When an As_O center (4-fold site) in rhombohedral KSbP2O8 in R-3 (1 in 32) is calculated with DFT-PBEsol, the calculated widest gap near the Fermi level is 1.692 eV and the calculated gap between filled and empty levels is 0.000 eV.

We ran DFT-HSE06 on the (100) surface of UIr2Si2 in P4/nmm (4.1 Å film) (remark: not the ground state) and found that its density of states within about 0.2 eV of the Fermi level is 0.269 states/eV per atom, its spin polarisation near the Fermi level is 1.60 % and its largest spin moment on one atom is 1.976 μB.

We ran r²SCAN+D3(BJ) on a neutral V_Rh center in tetragonal In5RhSc in P4/mmm (28-atom cell, from the pure elements) and found that its formation energy is 1.8 eV.

We ran r²SCAN+rVV10 on the (100) facet of tetragonal ZnMg3O4 in P4/nmm (4.5 Å film) and found that its electron affinity is 3.4 eV.